Simulation summary

Compound & Symmetry & System & Method & Result \\
\hline
AmSb & R-3m & - & GGA-PBEsol & unit-cell parameter a 4.383 angstrom; lattice parameter c 10.85 angstrom \\
CuNiO$_{2}$ & - & thin (100)-oriented layer, with a thickness of about 7 Å, orientation given in the ordered crystal's own axes & BEEF-vdW & electron work function 5.15 eV \\